Simulation summary

crystal, system, theory, H-Si-H bond angle [°]
gaseous SiH2F2⁺, "doublet, cation of: difluorosilane", ωB97X-D3(BJ), 93